DFT results

Calculations on WMoSe2Te2 (Pmn2_1, No. 31) with PET-OMat-S+D3(BJ) (machine-learned potential) yield a bulk modulus of 53 GPa.
With PBEsol, we obtain for Mg10CdPb (P-62m, No. 189) a bulk modulus of 40 GPa.
With MACE-MPA-0 (machine-learned potential), we obtain for Cs3RbPt2Cl12 (P-4m2, No. 115) a bulk modulus of 9 GPa.
With PBE, we obtain for Pb4TeS3 (Pm-3m, No. 221) a bulk modulus of 48 GPa.
Calculations on NbWS3Se (P3m1) with PBE+D3(BJ) yield a bulk modulus of 60 GPa.
With PBEsol, we obtain for Ga4AlP5 (I-4m2) a bulk modulus of 85 GPa.
Calculations on InGaNAs (P3m1, No. 156) with PET-OMat-S (machine-learned potential) yield a bulk modulus of 66 GPa.
Calculations on MnFePdNi (Ama2) with PET-OMat-S (machine-learned potential) yield a bulk modulus of 150 GPa.